La4SbP3 (Pm-3m)
functional: WC
remark: doubtful: it includes the strain energy of another functional's geometry
energy of mixing from LaP and LaSb in the Fm-3m structure: 73.34 meV/atom